DFT results

| formula | space group | system | method | resistivity times mean free path, ρλ (along c) [10⁻¹⁶ Ω m²] |
|---|---|---|---|---|
| BaPdNiGa | R3m | - | r²SCAN | 54.54 |
| SrAgZn2Si2 | P-3m1 | - | PBEsol | 13.42 |
| La2RuLi3 | R-3m | - | r²SCAN | 18.24 |
| Rh2IrAl3 | P4/mmm | - | r²SCAN | 24.02 |
| Zr3Pd2Zn | P4mm | - | r²SCAN | 45.45 |
| ScZrP | P4/nmm | on the lattice of ScTiP | PBEsol | 17.84 |
| In2Si | I4/mcm | at the lattice parameters of In2Al | r²SCAN | 7.414 |
| SrAg2Zn2 | I4/mmm | - | PBEsol | 12.51 |